Computed values

Crystal  Symmetry  System  Functional  Remark  Isotropic ⁶⁹Ga hyperfine coupling a [MHz]  Axial ⁶⁹Ga hyperfine coupling b (A∥ = a + 2b) [MHz]
wurtzite GaN  P63mc  Be on Ga's site next to Mg on Ga's site, charge -1, spin 1/2, about C1 symmetry, nucleus: Ga with 4 N at 1.93 to 1.97 Å, 1.97 Å from the atom with the most spin  DFT-HSE06  the isotropic part lacks core polarization  -97.0  2.17